Calculated properties

compound  space group  system  method  theoretical largest eigenvalue gap in the neighborhood of the Fermi level [eV]  theoretical HOMO-LUMO gap [eV]
trigonal K₃V₅O₁₄  #157  Ta dopant on a vanadium site (Ta_V) (4-fold site), on 1 of 10 sublattice sites  HSE06 hybrid DFT  3.449  3.449
tetragonal ThP₂S₆  #84  neutral S-site vacancy (V_S) (2-fold site), cell size N_atoms = 36  SOGGA  2.117  2.117